crystal, space group, system, method, remark, result
Si–N bond cleavage in Si(NH2)3-NHSi(CH3)3 (a cluster model of SiCN) by HF together with H3O⁺ in aqueous solution, -, "associative mechanism, 3 additional explicit waters, preformed etchant complex at 1 mol/L", LC-ωPBE-D3(BJ)/SMD//B3LYP-D4, this method missed its lab check, "relative Gibbs energy of intermediate 3 (adduct, 25 °C, separated reactants = 0) -162.7 kJ mol⁻¹; ΔG‡ of TS4 (H transfer) measured from the separated reactants at 25 °C -139.9 kJ mol⁻¹; relative Gibbs energy of intermediate 4 (adduct, 25 °C, separated reactants taken as zero) -136.6 kJ mol⁻¹; relative Gibbs energy of TS5 (H transfer, 25 °C, separated reactants = 0) -126.9 kJ mol⁻¹; free energy of intermediate 5 (adduct) at 25 °C with respect to the separated reactants -150.8 kJ mol⁻¹; TS6 Gibbs energy vs. free reactants (Si-N bond rupture, 25 °C) -110.3 kJ mol⁻¹"
Ga2O3 in the amorphous phase, -, "Ga atom (neighbours O at 1.85, 1.85, 1.89 and 1.91 Å; nearest metal Ga at 2.99 Å; 4.38 Å from the defect) at an O vacancy (charge +1; the missing O was bonded to 3 Ga; nearest metals Ga at 1.8 Å, Ga at 1.9 Å, Ga at 2.6 Å, Ga at 3.1 Å and Ga at 3.5 Å)", LAK on r2SCAN geometries, a learned potential made the glass; this form is never the stable one in HSE06, s-projected atomic spin population (PAW sphere) 0.004 electrons; atomic p spin population (PAW sphere) 0.004 electrons; d-orbital spin population in the atom's PAW sphere 0.001 electrons
"hydroxylated α-Al2O3 substrate, (0001) face, bridging OH site density 15.3 nm⁻²", -, "reaction O-H* + SiH2Cl2 → O-SiH2Cl* + HCl (first ligand exchange), 1.37 nm² supercell", RPBE//r2SCAN+rVV10, r2SCAN+rVV10 missed its lab check on barriers, barrier height referenced to the adsorbed state 0.57 eV; energy of the transition state above the separated reactants 1.04 eV; reverse barrier (from the adsorbed state) 0.16 eV; effective energy barrier including the desorption step (largest climb from any state to any later state) 1.04 eV
"dissociative electron ionisation of an isolated Ti(SH)4 molecule into Ti(SH)3⁺, neutral SH and 2 outgoing electrons", -, -, PBE0-D3(BJ)//ωB97X-D3(BJ), not checked against measurements, "Eth (thermochemical, 0 K) 10.83 eV"
gas-phase ion-pair formation e⁻ + IrMeF3 → IrMeF2⁺ + F⁻ + e⁻, -, -, B2GP-PLYP-D3(BJ)//ωB97X-D3(BJ), not checked against measurements; a ground state's spin is unsure, "Eth (thermochemical, 0 K) 9.14 eV"
wurtzite AlN co-doped with Mg on 4.17% of cation sites and O on 4.17% of anion sites, -, "zero pressure, single Al46Mg2N46O2 SQS realization, lowest switching path found with all atoms free to move independently, 48 f.u.", LDA, not checked against measurements, barrier height for polarization switching 86.8 meV per formula unit
CF3OCF2⁻ formation by electron attachment to gas-phase CF3OCF3 with loss of a neutral fluorine atom, -, parent molecule: bis(trifluoromethyl) ether, ωB97M-V//ωB97X-D3(BJ), not checked against measurements, "Eth (thermochemical, 0 K) 3.13 eV"
monoclinic HZO (HfZrO4), Pc, "Cu on the Hf site (CuHf), polar orthorhombic phase, alternating Hf/Zr (001) layers, charge state -2, S = 1/2, approximately C1 symmetry", r2SCAN on HSE06 geometries, -, N↑ − N↓ summed over all Cu atoms 0.69 electrons; N↑ − N↓ summed over all Hf atoms 0.01 electrons; N↑ − N↓ summed over all O atoms 0.30 electrons; N↑ − N↓ summed over all Zr atoms 0.00 electrons